First-principles data

When H on N's site in BN (space group F-43m) is calculated with r2SCAN with HSE06 band edges (remark: such peaks were too low in GaN), the emission peak if radiative (hole capture at charge +1) is 2.17 eV.
When O vacancy in amorphous In–Ga–O with a cation ratio In:Ga of 3:1 (180-atom supercell, sample 5) is calculated with HSE (remark: a learned potential made the glass; not checked against measurements; the RPA puts such levels lower in energy; corrected for the glass's own relaxation), the transition level below conduction band (+2/0, between each charge's most stable site) is -0.68 eV.
We ran r²SCAN on an In atom (bonded to 5 O; to 6 O without the defect; 2.26 Å from the defect) at an O vacancy (charge 0; the missing O was bonded to 2 In and 2 Ga; nearest metals Ga at 1.5 Å, Ga at 1.7 Å, In at 2.3 Å, In at 2.4 Å and Ga at 3.4 Å) in amorphous In-Ga-Zn oxide (In:Ga:Zn = 4:1:1) (remark: such values missed their lab check, which had only other elements; a learned potential made the glass; the structure isn't a minimum in HSE06) and found that its quadrupole coupling C_Q of ¹¹⁵In is 120 MHz and its field-gradient asymmetry η is 0.62.
When dissociative ionization of gas-phase LaCl₂I by electron impact to give LaClI⁺ + Cl + 2e⁻ is calculated with CCSD(T)//ωB97X-D3(BJ) (remark: not checked against measurements), the thermochemical threshold energy at 0 K is 11.23 eV.
We ran r2SCAN+rVV10 on tetrakis(dimethylamido)molybdenum adsorbed on a full inhibitor layer of acetylacetone (enol) (bound by Hacac → C5H7O2* + ½ H2; 3.3 per nm²) on Mo(110) (clean surface) (1.54 nm² surface unit cell) and found that its shortest distance from the molecule's H to an inhibitor's H is 2.19 Å, its height of the precursor's Mo above the undisturbed layer's top heavy atom is 3.5 Å and its net Bader charge of the adsorbed molecule is 0.15 e.
We ran one-shot HSE06 on r2SCAN+rVV10 orbitals and geometries on a free-standing Hf₀.₅Zr₀.₅O₂ slab (parent phase: polar orthorhombic Pca21, orientation: (101), cation layers: 8) (polarization along the c axis, alternating Hf/Zr layers, NH₂⁻ added to the positive side and H⁺ to the negative side, 1 of each per 37 Å² surface cell) (remark: not checked against measurements) and found that its surface energy (mean of both faces, relative to the crystal and free NH3 at 0 K) is 1.33 J/m2, its energy relative to the bulk monoclinic (P21/c) phase and free NH3 at 0 K is 449.0 meV per cation, its energy of the crystal that it was cut from relative to the bulk monoclinic (P21/c) phase is 66.1 meV per cation and its energy change from the bare film (per pair of charges put on the faces, taking up NH3, negative if favorable) is -2.158 eV.
We ran r²SCAN on a substitutional Pb impurity (Pb_{C}) in cubic diamond (C) and found that its distance from the Pb atom to its nearest neighbour, C (charge +1) is 1.91 Å, its displacement of the Pb atom from the lattice site (charge +1) is 0.02 Å, its distance from the Pb atom to its nearest neighbour, C (charge 0) is 1.91 Å and its displacement of the Pb atom from the lattice site (charge 0) is 0.01 Å.
When [Ni(C₃H₃NS)(H₂O)₅]²⁺(aq) (octahedral, triplet, ligand bound by 1 ring N; ligand, in any protonation state: thiazole) is calculated with B3LYP-D4/C-PCM with no outer waters, the highest harmonic wavenumber is 3824 cm-1.